DFT results

[LAK on r²SCAN geometries] low-density a-InGaZnO4 (ρ = 5.53 g/cm³), In atom (bonded to 5 O and 1 H; to 6 O without the defect; 2.15 Å from the defect) at an O vacancy holding one H (charge +1; as H on metal; the missing O was bonded to 1 In and 2 Ga; nearest metals Ga at 1.7 Å, In at 2.2 Å, Ga at 2.5 Å, Zn at 3.0 Å and Ga at 3.5 Å) (remark: such values missed their lab check, which had only other elements; a learned potential made the glass): ¹¹⁵In nuclear quadrupole coupling constant (C_Q) = 218 MHz